First-principles data

formula	symmetry	case	method	theoretical band gap [eV]
SrCuSn	P6$_3$/mmc	on the lattice of SrCuGe	r2SCAN+D3(BJ)-ATM	0.00